{"compound": "monoclinic AgCsPSe3", "space_group": "P21/c", "method": "r2SCAN+rVV10", "stiffness matrix element C11 [GPa]": 44.2, "stiffness matrix element C12 [GPa]": 9.5, "stiffness matrix element C13 [GPa]": 14.6, "stiffness matrix element C22 [GPa]": 30.3, "stiffness matrix element C23 [GPa]": 16.2, "stiffness matrix element C33 [GPa]": 22.8}
{"compound": "tetragonal Cu2GaTi2", "space_group": "P4/mbm", "method": "r2SCAN meta-GGA", "stiffness matrix element C11 [GPa]": 210, "stiffness matrix element C12 [GPa]": 70.6, "stiffness matrix element C13 [GPa]": 129, "stiffness matrix element C33 [GPa]": 160, "stiffness matrix element C44 [GPa]": 94.1, "stiffness matrix element C66 [GPa]": 82.8}
{"compound": "monoclinic MgO6VY2", "space_group": "C2/m", "method": "r2SCAN+U", "stiffness matrix element C44 [GPa]": 49.2, "stiffness matrix element C55 [GPa]": 103, "stiffness matrix element C66 [GPa]": 71.5, "stiffness matrix element C15 [GPa]": -32.6, "stiffness matrix element C25 [GPa]": -20.0, "stiffness matrix element C35 [GPa]": -32.1}
{"compound": "triclinic B2Ca2FeO6", "space_group": "P-1", "method": "r2SCAN+U", "stiffness matrix element C44 [GPa]": 16.6, "stiffness matrix element C55 [GPa]": 49.4, "stiffness matrix element C66 [GPa]": 56.9, "stiffness matrix element C14 [GPa]": -8.8, "stiffness matrix element C15 [GPa]": 26.7, "stiffness matrix element C16 [GPa]": -19.7}
{"compound": "Sr6Ti3MoO14", "space_group": "Pmm2", "method": "r2SCAN+U", "stiffness matrix element C44 [GPa]": 78.2, "stiffness matrix element C55 [GPa]": 77.6, "stiffness matrix element C66 [GPa]": 91.3}
{"compound": "triclinic Ba2MgZn5", "space_group": "P1", "method": "r2SCAN meta-GGA", "stiffness matrix element C24 [GPa]": -5.3, "stiffness matrix element C25 [GPa]": -1.0, "stiffness matrix element C26 [GPa]": -6.9, "stiffness matrix element C34 [GPa]": 4.2, "stiffness matrix element C35 [GPa]": -4.6, "stiffness matrix element C36 [GPa]": 0.2}
{"compound": "tetragonal PdRhSc2", "space_group": "P4/mmm", "method": "r2SCAN meta-GGA", "stiffness matrix element C11 [GPa]": 185, "stiffness matrix element C12 [GPa]": 101, "stiffness matrix element C13 [GPa]": 114, "stiffness matrix element C33 [GPa]": 180, "stiffness matrix element C44 [GPa]": 51.8, "stiffness matrix element C66 [GPa]": 43.6}
{"compound": "monoclinic Cl3GaHg", "space_group": "P21", "method": "r2SCAN+rVV10", "stiffness matrix element C11 [GPa]": 55.2, "stiffness matrix element C12 [GPa]": 10.3, "stiffness matrix element C13 [GPa]": 12.5, "stiffness matrix element C22 [GPa]": 20.9, "stiffness matrix element C23 [GPa]": 5.0, "stiffness matrix element C33 [GPa]": 27.8}
{"compound": "hexagonal AgBi2Zr6", "space_group": "P-62m", "method": "r2SCAN meta-GGA", "stiffness matrix element C11 [GPa]": 182, "stiffness matrix element C12 [GPa]": 81.0, "stiffness matrix element C13 [GPa]": 81.7, "stiffness matrix element C33 [GPa]": 137, "stiffness matrix element C44 [GPa]": 63.6}
{"compound": "La2CrVS6", "space_group": "P21/c", "method": "r2SCAN meta-GGA", "stiffness matrix element C11 [GPa]": 108, "stiffness matrix element C12 [GPa]": 73.0, "stiffness matrix element C13 [GPa]": 57.6, "stiffness matrix element C22 [GPa]": 133, "stiffness matrix element C23 [GPa]": 63.6, "stiffness matrix element C33 [GPa]": 157}
{"compound": "orthorhombic LaPdZn3", "space_group": "Cmcm", "method": "r2SCAN meta-GGA", "stiffness matrix element C11 [GPa]": 120, "stiffness matrix element C12 [GPa]": 65.2, "stiffness matrix element C13 [GPa]": 68.7, "stiffness matrix element C22 [GPa]": 106, "stiffness matrix element C23 [GPa]": 84.0, "stiffness matrix element C33 [GPa]": 88.9}
{"compound": "Zr3NiPd3As4", "space_group": "Pm", "method": "r2SCAN meta-GGA", "stiffness matrix element C11 [GPa]": 183, "stiffness matrix element C12 [GPa]": 101, "stiffness matrix element C13 [GPa]": 91.5, "stiffness matrix element C22 [GPa]": 210, "stiffness matrix element C23 [GPa]": 109, "stiffness matrix element C33 [GPa]": 239}
{"compound": "tetragonal HfNi6Sn", "space_group": "P4/mmm", "method": "r2SCAN meta-GGA", "stiffness matrix element C11 [GPa]": 286, "stiffness matrix element C12 [GPa]": 143, "stiffness matrix element C13 [GPa]": 150, "stiffness matrix element C33 [GPa]": 276, "stiffness matrix element C44 [GPa]": 120, "stiffness matrix element C66 [GPa]": 113}
{"compound": "orthorhombic BFe3", "space_group": "Cmcm", "method": "r2SCAN meta-GGA", "stiffness matrix element C11 [GPa]": 299, "stiffness matrix element C12 [GPa]": 150, "stiffness matrix element C13 [GPa]": 166, "stiffness matrix element C22 [GPa]": 305, "stiffness matrix element C23 [GPa]": 169, "stiffness matrix element C33 [GPa]": 354}
{"compound": "Ta2Cr2C3", "space_group": "C2/m", "method": "r2SCAN meta-GGA", "stiffness matrix element C46 [GPa]": -27.2}
{"compound": "cubic NNb3Zn2", "space_group": "P4132", "method": "r2SCAN meta-GGA", "stiffness matrix element C11 [GPa]": 353, "stiffness matrix element C12 [GPa]": 129, "stiffness matrix element C44 [GPa]": 128}